The reaction N2(g) → N2* (addition to dangling bonds; one N atom bonds to each site) at an atom of a step's edge and a top atom bonded to it (bare C and bare Si) on otherwise hydrogen-terminated 4H-SiC(0001) surface with steps one bilayer high (slab model with a 2.62 nm² lateral cell) was studied in r2SCAN+rVV10, where its N-C bond length of the newly formed bond in the product equals 1.55 angstrom and its N-Si bond length of the newly formed bond in the product equals 1.88 angstrom.